DFT results

Compound; Space group; System; Functional; V/N [Å³/atom]
Sn4SSeTe2; R-3m; at 1.5 GPa; LDA; 26.6
rhombohedral ordered Ba0.5Ca0.5S; No. 166; -0.8% (0001) biaxial strain; PET-MAD-S 1.6 (machine-learned potential); 27.6